First-principles data

* Tl₂SnO₂F₂ (I4/mmm, No. 139): r²SCAN magnetic moment per atom 0.0 μB/atom
* KCr₂F₆ (P2₁/c, No. 14): r2SCAN+U (remark: the magnetic order is undecided) magnetic moment per atom 0.8 μB/atom
* Na₃VO₄·3H₂O (R3, No. 146): r2SCAN+rVV10 magnetic moment per atom 0.0 μB/atom
* FeB-type ZrGe: r²SCAN magnetic moment per atom 0.0 μB/atom
* MgFeSn₂O₆ (P1, No. 1): r2SCAN+U magnetic moment per atom 0.0 μB/atom
* Sr2Sn (Pnma): r²SCAN magnetic moment per atom 0.0 μB/atom
* BaAgPb (P6₃/mmc, No. 194): r²SCAN magnetic moment per atom 0.2 μB/atom
* LaCrAs₂ (P4/nmm, No. 129): PBE magnetic moment per atom 0.0 μB/atom
* ZnIn₂S₄ (C2/c, No. 15): PBE magnetic moment per atom 0.0 μB/atom
* Y2Pt2AgPb2 (P-4m2): r²SCAN magnetic moment per atom 0.0 μB/atom
* Cs₄CdP₂ (R-3m, No. 166): r²SCAN magnetic moment per atom 0.0 μB/atom
* Lu₂Rh₃Sn (P6₃/mmc, No. 194): r²SCAN magnetic moment per atom 0.0 μB/atom
* MnFeNiPt₂ (Cm, No. 8): r²SCAN magnetic moment per atom 1.7 μB/atom
* CePtP (P6₃/mmc, No. 194): r²SCAN magnetic moment per atom 0.3 μB/atom
* Co₅Pt (P4/mmm, No. 123): r²SCAN magnetic moment per atom 1.7 μB/atom
* Mn₄Os (I4/m, No. 87): r²SCAN magnetic moment per atom 0.0 μB/atom
* LaTiOsO₆ (F-43m, No. 216): r²SCAN magnetic moment per atom 0.0 μB/atom
* Ti₂Mn₃Ga (C2/m, No. 12): r²SCAN magnetic moment per atom 0.0 μB/atom
* ScTaGa (P4/nmm, No. 129): PBE magnetic moment per atom 0.0 μB/atom
* TlAu₂(CN)₃ (Cm, No. 8): r²SCAN magnetic moment per atom 0.0 μB/atom
* CaNbN₂ (R-3m, No. 166): r²SCAN magnetic moment per atom 0.0 μB/atom
* CoCu₂Ga₆ (Immm, No. 71): r²SCAN magnetic moment per atom 0.0 μB/atom
* Cd₂VO₃(PO₄) (Cm, No. 8): r2SCAN+U magnetic moment per atom 0.0 μB/atom
* ScNi₄B₂ (I4₁/amd, No. 141): r²SCAN magnetic moment per atom 0.0 μB/atom